Simulation summary

interstitial H near the interface of amorphous Al2O3 on monolayer WSe2, 0.4 Å into the monolayer WSe2 from interface 2, bonded to 1 O at charge +1, bonded to 2 Al at charge -1
functional: HSE06+D3(BJ)
remark: one site in one model; one charge is only metastable; its depth differs with its charge; this method missed its lab check; includes rebonding
vertical 0 → +1 transition level above the valence band maximum of monolayer WSe2: 0.19 eV
energy gained by relaxing the defect in charge state +1 from the geometry of charge state 0: 2.35 eV
ΔQ between the relaxed geometries of charge states +1 and 0: 6.4 amu^½ Å